SnNb2O6 (space group No. 160) was studied in r2SCAN meta-GGA, where its powder d equals 13.4 pm/V, its largest d with pump and harmonic polarised alike equals 23.1 pm/V and its Miller ratio equals 0.148 pm/V.